Mo(c-CCHCHCHCHCH)* → Mo* + c-CCHCHCHCHCH* on Mo(110) by r2SCAN+rVV10//rev-vdW-DF2 (remark: the same calculation in rev-vdW-DF2 missed its lab check) => activation energy (Ea) relative to the adsorbed reactant state 0.64 eV
reaction Ru(C2H5)Cp(CO)2* → Ru(C2H5)Cp(CO)* + CO* on Ru(0001) precovered with 3.8 NH per nm², periodic surface cell of 1.59 square nanometres by RPBE//rev-vdW-DF2 (remark: the reactant is unbound in this method, so this means little) => activation energy (Ea) relative to the adsorbed reactant state 0.32 eV